{"compound": "the reaction NHN* → N2* + H* on Ru(0001)", "method": "harmonic transition-state theory on rev-vdW-DF2", "remark": "this method missed its lab check on barriers", "log10 of the forward rate constant in s⁻¹ at 200 °C": 5.7, "log10 of the forward rate constant in s⁻¹ at 300 °C": 7.1, "log10 of the forward rate constant in s⁻¹ at 400 °C": 8.1, "300 °C reverse rate constant per site at unit coverages, log10(k/s⁻¹)": -1.8}